We ran GGA-PBEsol on the (0 0 1) facet of Pt₇Ag₄ (C2/m, no. 12) (6.7 Å thick) and found that its work function is 5.6 eV.